Simulation summary

La2OsCuSi4 (Amm2) by PBEsol -> density of states within about 0.2 eV of the Fermi level 0.466 states/eV per atom
Ti3HfC3 (Cmcm) by MACE-MPA-0 (machine-learned potential) -> shear modulus (Hill average) 136.7 GPa, Young's modulus (Hill average) 337.4 GPa, Poisson's ratio (Hill average) 0.234, longitudinal speed of sound in a polycrystal 7.491 km/s, transverse speed of sound in a polycrystal 4.413 km/s, elastic Debye temperature 634.2 K
Co3N (P6322), spins ferromagnetic by PBEsol -> net moment 0.6 μB/atom
Co2Ge3Ni5Si (P3m1, #156), under +5.4% shear between [1-100] and [11-20] by MACE-MPA-0 (machine-learned potential) -> energy relative to the unstrained cell 5.213 meV/atom, shear stress 2.540 GPa